Simulation summary

Q: What does r2SCAN+rVV10 give for MoN₂F₄ [#2] (-0.8% [100] uniaxial strain)?
A: The longest center-to-vertex distance in the F coordination polyhedron is 2.069 angstrom and the mean lateral strain ε_lat is 0.243 %.

Q: What does r2SCAN+D3(BJ) give for bromine pentafluoride (BrF₅) [#36] (under an applied pressure of 3 GPa)?
A: The longest center-to-vertex distance in the F coordination polyhedron is 1.837 angstrom and the relative volume change is -12.86 %.